Calculated properties

Q: What does r²SCAN+rVV10 give for BaAg2GeTe4 [I222]?
A: The density of states at the Fermi level with spin-orbit coupling is 0.04 per eV per atom.